hexagonal Cu3 Ni2 Zr1 (No. 191)
functional: PET-OMat-S (machine-learned potential)
second-order elastic constant C$_{44}$: 56.38 GPa
Poisson's ratio from the Hill-averaged bulk and shear moduli: 0.316
polycrystalline longitudinal sound velocity: 5.305 km/s
transverse elastic wave velocity in the polycrystal: 2.751 km/s
Debye temperature (elastic): 385.8 K

trigonal Hg1 Mg3 Mn2 Se6 (No. 156)
functional: DFT-HSE06
remark: not the ground state
max. atomic spin moment m$_{s}$: 4.597 μ_B